First-principles data

CHCHCHCCCHO(a) → CHCCCHO(a) + C$_{2}$H$_{2}$(a) on the molybdenum (110) surface / optB88-vdW//rev-vdW-DF2 (remark: the same calculation in rev-vdW-DF2 missed its lab check) / activation barrier from the adsorbed reactant 0.55 eV
reaction Ru(cymene)(chd)* → Ru(cyclo[C(C(CH3)2)CHCHC(CH3)CHCH])(chd)* + H* on Ru(10-11), chd: 1,3-cyclohexadiene, cymene: p-cymene / rev-vdW-DF2 (remark: this method missed its lab check) / activation barrier from the adsorbed reactant 0.30 eV / energy of the transition state relative to the gas-phase reactant -1.69 eV